{"compound": "MgSc₂ZrO₆", "space_group": "R3", "method": "the RPA on formation and cohesion (on r²SCAN's orbitals)", "cohesive energy E_coh from ACFDT-RPA [eV atom⁻¹]": 6.60}
{"compound": "NiPd₅Tl₂H", "space_group": "P4/mmm", "method": "DFT-PBEsol", "formation energy [eV atom⁻¹]": -0.19}
{"compound": "Zr2VSi", "space_group": "P21/m", "method": "DFT-r2SCAN", "remark": "the magnetic order is undecided", "largest site-resolved magnetic moment [μ_B]": 0.68, "saturation magnetisation μ_0M_s [T]": 0.00, "magnitude of the spin polarization at the Fermi level [%]": 0.00, "FM stabilisation energy against the most favourable competing order [meV per magnetic atom]": -4}
{"compound": "C₃Sb₅As", "space_group": "Cmm2", "method": "r²SCAN+rVV10", "calculated band gap [eV]": 0.84}